First-principles data

1. AgH$_{2}$OCl (space group Pmma, #51): DFT-HSE06 (remark: doubtful: it relaxed to a cell whose proportions differ from the given one's by over 8%) computed band gap 3.06 eV